{"formula": "Cl6 Fr2 In1 Sc1", "sg": "Fm-3m, No. 225", "xc": "PET-MAD-S 1.6 (machine-learned potential)", "average volume per atom [A^3/atom]": 33.0}
{"formula": "Mo1 Nb4", "case": "(110)-oriented slab, about 10 Å thick ({310} on the underlying cubic axes)", "xc": "AM05", "near-Fermi-level density of states (DOS, window half-width ≈ 0.2 eV) [states/eV per atom]": 1.053}